crystal & symmetry & case & functional & remark & result \\
\hline
CaSiTeO6(11-22) & P312 & terminated by O over O, from the bulk band edges & HSE & - & conduction band minimum below the vacuum level 3.45 eV \\
Cu(IO3)2 (cupric iodate) & P21/m & (100) surface plane, terminated by O over I and 4 O & r2SCAN+rVV10 & - & sphere-integrated magnetic moment of the topmost copper atoms 0.68 μ_B \\
chalcopyrite BeGeN2 & - & hydrogen in an interstitial position, at the chemical potential limit most favorable to the defect & r2SCAN with HSE06 band edges & further charges may be stable & ΔHf (EF = E_VBM + Eg/2) 2.02 eV \\
HfTeSe4 & C2/m & - & HSE & - & calculated energy band gap of an isolated layer 1.50 eV \\
ZnxMg1−xAl2O4 (x = 0.125) & Fd-3m & random alloy & HSE & - & calculated band-gap energy (incl. SOC) 6.93 eV; calculated band-gap bowing 0.94 eV \\
ordered Ga0.25Al0.75As(110) & P-43m & terminated by GaAlAs2 over Al2As2, from the bulk band edges & HSE & - & conduction band minimum below the vacuum level 3.82 eV \\
AgPO3 & P21/c & interstitial Ag, in the growth that favours it most & r2SCAN with HSE06 band edges & further charges may be stable & ΔHf (EF = E_VBM + Eg/2) 1.27 eV \\
AgInSeS & I212121 & (110) surface, ending in S over AgIn, from the bulk band edges & r2SCAN+rVV10 & - & ionisation energy 5.81 eV \\